DFT (r2SCAN) gives KCuTe2 [P21/c, #14] a magnetic moment of 0.0 μB per atom.
hybrid DFT (HSE06) predicts that Ga2Al2C3 [R-3m] has a formation energy of 0.2 eV per atom.